DFT results

(001)-oriented V1 W2 surface (I4/mmm, No. 139), 4.6 Å slab / r2SCAN meta-GGA / mean distance to the nearest neighbour 2.512 Å / distance between the film's outermost nuclei 2.504 Å / shortest distance between two atoms 2.504 Å
CsClF6 (R-3), (11-20) surface, 7.9 Å film / r2SCAN meta-GGA / mean distance to the nearest neighbour 1.940 Å / distance between the film's outermost nuclei 6.890 Å / shortest distance between two atoms 1.729 Å
(11-20)-oriented Au3 Rb1 Si1 surface (R3m, No. 160), 10.2 Å slab / DFT (PBEsol) / mean distance to the nearest neighbour 2.582 Å / distance between the film's outermost nuclei 10.46 Å / shortest distance between two atoms 2.337 Å
(100)-oriented Ga1 Ir1 Zr4 surface (I422, No. 97), 13.2 Å slab / r2SCAN meta-GGA / mean distance to the nearest neighbour 2.736 Å / distance between the film's outermost nuclei 11.53 Å / shortest distance between two atoms 2.585 Å
(0001)-oriented Ag3 Au3 Ga1 surface (P6_3/m, No. 176), 11.8 Å slab / DFT (PBEsol) / mean distance to the nearest neighbour 2.798 Å / distance between the film's outermost nuclei 9.554 Å / shortest distance between two atoms 2.783 Å
(100)-oriented Sr1 Te2 surface (I4/mcm, No. 140), 10.4 Å slab / HSE06 hybrid DFT / mean distance to the nearest neighbour 2.976 Å / distance between the film's outermost nuclei 9.191 Å / shortest distance between two atoms 2.762 Å
SrPtO3 (R-3), (10-11) surface, 9.2 Å film / HSE06 hybrid DFT / mean distance to the nearest neighbour 2.010 Å / distance between the film's outermost nuclei 9.383 Å / shortest distance between two atoms 1.800 Å
(110)-oriented Mg1 O3 Zn2 surface (C222_1, No. 20), 12.9 Å slab / HSE06 hybrid DFT / mean distance to the nearest neighbour 1.938 Å / distance between the film's outermost nuclei 12.18 Å / shortest distance between two atoms 1.876 Å
(110)-oriented Al2 Ge1 Mg1 O6 surface (C2/c, No. 15), 12.5 Å slab / DFT (PBEsol) / mean distance to the nearest neighbour 1.781 Å / distance between the film's outermost nuclei 12.05 Å / shortest distance between two atoms 1.683 Å
(100)-oriented Ga1 In1 Te3 surface (C2, No. 5), 6.4 Å slab / HSE06 hybrid DFT / mean distance to the nearest neighbour 2.645 Å / distance between the film's outermost nuclei 5.665 Å / shortest distance between two atoms 2.574 Å
TcCl3 (C2/m), sheet, 2 layers / r²SCAN+D3(BJ) / mean distance to the nearest neighbour 2.361 Å / height between the outermost atoms 9.318 Å / mean spacing of the layers 5.993 Å
(101)-oriented Co2 Si2 Sm1 surface (I4/mmm, No. 139), 3.6 Å slab / DFT (PBEsol) / mean distance to the nearest neighbour 2.328 Å / distance between the film's outermost nuclei 2.974 Å / shortest distance between two atoms 2.150 Å
(110)-oriented Co2 Fe1 Ni2 surface (I4mm, No. 107), 7.0 Å slab / DFT (PBEsol) / mean distance to the nearest neighbour 2.399 Å / distance between the film's outermost nuclei 5.268 Å / shortest distance between two atoms 2.364 Å
In2 Pd3 Sb1, (110)-oriented film, ~12 Å thick, indexed on the ordered crystal's axes, outermost In replaced by Cd / DFT (PBEsol) / mean distance to the nearest neighbour 2.655 Å / height between the outermost atoms 10.29 Å / distance from a replaced site to the nearest atom of the rest of the film 2.694 Å
(001)-oriented Ga6 Pd1 Ru5 surface (Immm, No. 71), 12.7 Å slab / r2SCAN meta-GGA / mean distance to the nearest neighbour 2.566 Å / distance between the film's outermost nuclei 10.85 Å / shortest distance between two atoms 2.519 Å
YSbS3 (P21/m), (010) surface, 6.1 Å film / HSE06 hybrid DFT / mean distance to the nearest neighbour 2.502 Å / distance between the film's outermost nuclei 7.400 Å / shortest distance between two atoms 2.388 Å
(110)-oriented Fe4 Ni1 Pt1 surface (Pmmm, No. 47), 8.3 Å slab / DFT (PBEsol) / mean distance to the nearest neighbour 2.460 Å / distance between the film's outermost nuclei 6.336 Å / shortest distance between two atoms 2.410 Å
(101)-oriented Ag1 Y3 Zn2 surface (P4/mmm, No. 123), 13.4 Å slab / r2SCAN meta-GGA / mean distance to the nearest neighbour 3.027 Å / distance between the film's outermost nuclei 12.25 Å / shortest distance between two atoms 2.931 Å
SrLa2, (110) film, about 8 Å thick, with Ca for the outermost Sr / DFT (PBEsol) / mean distance to the nearest neighbour 3.500 Å / height between the outermost atoms 5.480 Å / distance from a replaced site to the nearest atom of the rest of the film 3.806 Å
(0001)-oriented Ag3 Mg1 surface (P6_3/mmc, No. 194), 7.1 Å slab / r2SCAN meta-GGA / mean distance to the nearest neighbour 2.899 Å / distance between the film's outermost nuclei 4.884 Å / shortest distance between two atoms 2.895 Å
(100)-oriented Ge1 Hf1 Se1 surface (P4/nmm, No. 129), 14.7 Å slab / r2SCAN meta-GGA / mean distance to the nearest neighbour 2.690 Å / distance between the film's outermost nuclei 13.25 Å / shortest distance between two atoms 2.603 Å
(100)-oriented Br1 I2 Na3 surface (Immm, No. 71), 11.0 Å slab / HSE06 hybrid DFT / mean distance to the nearest neighbour 3.021 Å / distance between the film's outermost nuclei 9.150 Å / shortest distance between two atoms 2.884 Å
(001)-oriented As1 Ti2 surface (Pnma, No. 62), 4.1 Å slab / r2SCAN meta-GGA / mean distance to the nearest neighbour 2.566 Å / distance between the film's outermost nuclei 2.375 Å / shortest distance between two atoms 2.560 Å
(100)-oriented Ag2 Ca1 Mg5 surface (Immm, No. 71), 5.4 Å slab / r2SCAN meta-GGA / mean distance to the nearest neighbour 2.872 Å / distance between the film's outermost nuclei 4.303 Å / shortest distance between two atoms 2.804 Å
(110)-oriented Fe2 Mo1 Pt3 surface (P4/mmm, No. 123), 7.6 Å slab / r2SCAN meta-GGA / mean distance to the nearest neighbour 2.620 Å / distance between the film's outermost nuclei 5.719 Å / shortest distance between two atoms 2.540 Å
(010)-oriented Ba2 C1 I2 N2 surface (C2/m, No. 12), 7.1 Å slab / HSE06 hybrid DFT / mean distance to the nearest neighbour 2.248 Å / distance between the film's outermost nuclei 6.229 Å / shortest distance between two atoms 1.223 Å
Ga2 Ir1 O6, (010)-oriented film, ~10 Å thick, indexed on the ordered crystal's axes, outermost O replaced by Se / DFT (PBEsol) / mean distance to the nearest neighbour 1.992 Å / height between the outermost atoms 11.10 Å / distance from a replaced site to the nearest atom of the rest of the film 2.430 Å
(110)-oriented Rh1 Sn4 surface (I4_1/acd, No. 142), 6.6 Å slab / r2SCAN meta-GGA / mean distance to the nearest neighbour 2.699 Å / distance between the film's outermost nuclei 5.303 Å / shortest distance between two atoms 2.608 Å
GeS (R3m), (11-20) surface, 9.4 Å film / DFT (PBEsol) / mean distance to the nearest neighbour 2.382 Å / distance between the film's outermost nuclei 7.350 Å / shortest distance between two atoms 2.279 Å
Ba2Cu2O3 (C2/m), (100) surface, 19.4 Å film / HSE06 hybrid DFT / mean distance to the nearest neighbour 1.987 Å / distance between the film's outermost nuclei 16.94 Å / shortest distance between two atoms 1.768 Å
(110)-oriented Al2 Ca3 Ge4 surface (C2/m, No. 12), 11.5 Å slab / r2SCAN meta-GGA / mean distance to the nearest neighbour 2.682 Å / distance between the film's outermost nuclei 10.46 Å / shortest distance between two atoms 2.476 Å
Ru4RhAl5, (110) film, about 9 Å thick ({310} on the underlying cubic axes), with In for the outermost Al / DFT (PBEsol) / mean distance to the nearest neighbour 2.555 Å / height between the outermost atoms 8.970 Å / distance from a replaced site to the nearest atom of the rest of the film 2.694 Å